C17H16ClN2O2P [P-1] / r2SCAN+rVV10 / mean Bader basin volume (C): 11.2 Å³ / mean Bader basin volume (H): 5.9 Å³ / mean Bader basin volume (P): 4.1 Å³ / mean Bader basin volume (O): 18.1 Å³ / mean Bader basin volume (N): 14.8 Å³ / mean Bader basin volume (Cl): 30.5 Å³
Pd6Au2Zn [C2/m] / DFT-r2SCAN / mean Bader basin volume (Pd): 15.4 Å³ / mean Bader basin volume (Au): 17.2 Å³ / mean Bader basin volume (Zn): 11.2 Å³
KPb2UBr8 [P2/m] / r2SCAN+U / mean Bader basin volume (K): 21.8 Å³ / mean Bader basin volume (Pb): 26.4 Å³ / mean Bader basin volume (U): 23.1 Å³ / mean Bader basin volume (Br): 43.3 Å³
MnAg4Au5 [P4/mmm] / DFT-r2SCAN / mean Bader basin volume (Mn): 11.4 Å³ / mean Bader basin volume (Ag): 15.8 Å³ / mean Bader basin volume (Au): 19.8 Å³
Na4ZrMo4O16 [I41/a] / DFT-r2SCAN / mean Bader basin volume (Na): 8.6 Å³ / mean Bader basin volume (Zr): 9.9 Å³ / mean Bader basin volume (Mo): 10.2 Å³ / mean Bader basin volume (O): 15.8 Å³
Li2CO3 [P63/mcm] / DFT-r2SCAN / mean Bader basin volume (Li): 3.0 Å³ / mean Bader basin volume (C): 2.6 Å³ / mean Bader basin volume (O): 13.2 Å³
MnPd8Sn2 [Immm] / DFT-r2SCAN / mean Bader basin volume (Mn): 11.3 Å³ / mean Bader basin volume (Pd): 17.2 Å³ / mean Bader basin volume (Sn): 15.6 Å³
DyCr4Al8 [I4/mmm] / DFT-r2SCAN / mean Bader basin volume (Dy): 17.4 Å³ / mean Bader basin volume (Cr): 16.7 Å³ / mean Bader basin volume (Al): 15.8 Å³
C14H20Co3N22O10 [P-1] / r2SCAN+rVV10 / mean Bader basin volume (Co): 9.1 Å³ / mean Bader basin volume (C): 7.6 Å³ / mean Bader basin volume (O): 16.2 Å³ / mean Bader basin volume (N): 12.5 Å³ / mean Bader basin volume (H): 5.7 Å³
C24H24I6N12O2 [P-1] / r2SCAN+rVV10 / mean Bader basin volume (C): 9.4 Å³ / mean Bader basin volume (H): 5.3 Å³ / mean Bader basin volume (O): 16.9 Å³ / mean Bader basin volume (N): 15.2 Å³ / mean Bader basin volume (I): 49.5 Å³
BaNdMn2O5 [P4/mmm] / r2SCAN+U / mean Bader basin volume (Ba): 22.4 Å³ / mean Bader basin volume (Nd): 15.6 Å³ / mean Bader basin volume (Mn): 9.7 Å³ / mean Bader basin volume (O): 13.0 Å³
C14 LuRu2 / DFT-r2SCAN / mean Bader basin volume (Lu): 13.8 Å³ / mean Bader basin volume (Ru): 18.6 Å³
In3Bi [I4/mmm] / r2SCAN+rVV10 / mean Bader basin volume (In): 26.2 Å³ / mean Bader basin volume (Bi): 32.0 Å³
SrCaCr(PO4)2 [P-1] / r2SCAN+U / mean Bader basin volume (Sr): 17.1 Å³ / mean Bader basin volume (Ca): 11.8 Å³ / mean Bader basin volume (Cr): 10.9 Å³ / mean Bader basin volume (P): 2.8 Å³ / mean Bader basin volume (O): 14.9 Å³
SrCu3S3 [R-3] / DFT-r2SCAN / mean Bader basin volume (Sr): 18.1 Å³ / mean Bader basin volume (Cu): 13.2 Å³ / mean Bader basin volume (S): 25.2 Å³
YNiSn2 [Cmcm] / DFT-r2SCAN / mean Bader basin volume (Y): 17.5 Å³ / mean Bader basin volume (Ni): 16.9 Å³ / mean Bader basin volume (Sn): 26.5 Å³
Sr2Pd2Pt [C2/c] / DFT-r2SCAN / mean Bader basin volume (Sr): 18.7 Å³ / mean Bader basin volume (Pd): 24.1 Å³ / mean Bader basin volume (Pt): 29.5 Å³
GaCmO3 [Pnma] / DFT-r2SCAN / mean Bader basin volume (Ga): 6.8 Å³ / mean Bader basin volume (Cm): 16.1 Å³ / mean Bader basin volume (O): 11.6 Å³
C20H14F2N2 [P2_1/c] / r2SCAN+rVV10 / mean Bader basin volume (C): 10.2 Å³ / mean Bader basin volume (H): 6.8 Å³ / mean Bader basin volume (N): 15.5 Å³ / mean Bader basin volume (F): 15.6 Å³
Ca5Mg4 [I4/mmm] / DFT-r2SCAN / mean Bader basin volume (Ca): 20.4 Å³ / mean Bader basin volume (Mg): 43.6 Å³
CaY4Pd5 [P4/mmm] / DFT-r2SCAN / mean Bader basin volume (Ca): 14.3 Å³ / mean Bader basin volume (Y): 15.4 Å³ / mean Bader basin volume (Pd): 27.9 Å³
AgCuF3 [Pbam] / r2SCAN+U / mean Bader basin volume (Ag): 18.3 Å³ / mean Bader basin volume (Cu): 8.6 Å³ / mean Bader basin volume (F): 11.8 Å³
cesium tetrachloroaurate(III) [C2/c] / r2SCAN+rVV10 / mean Bader basin volume (Cs): 36.7 Å³ / mean Bader basin volume (Au): 20.6 Å³ / mean Bader basin volume (Cl): 30.7 Å³
Y2ScPt9 [P4/mmm] / DFT-r2SCAN / mean Bader basin volume (Y): 12.1 Å³ / mean Bader basin volume (Sc): 9.2 Å³ / mean Bader basin volume (Pt): 18.6 Å³